At the r2SCAN with a full core hole level, an O atom (neighbours Ga at 1.85 Å (which has 4 O), Zn at 1.96 Å (4 O), In at 2.04 Å (5 O)) in amorphous InGaZnO4 of low density (4.75 g/cm³) (defect-free, quenched sample 4, 1 eV broadening, energy scale calibrated to ZnO's measured peak) (remark: such values missed their lab check; a learned potential made the glass) shows an O K-edge onset energy (σ = 0.25 Mb) of 531.48 eV, a center of gravity of the O K-edge absorption from 528 to 548 eV of 538.38 eV, an energy position of peak 1 of 2 in the O K-edge X-ray absorption near-edge structure of 535.2 eV and a position of the 2nd of 2 oxygen K-edge absorption peaks of 539.3 eV.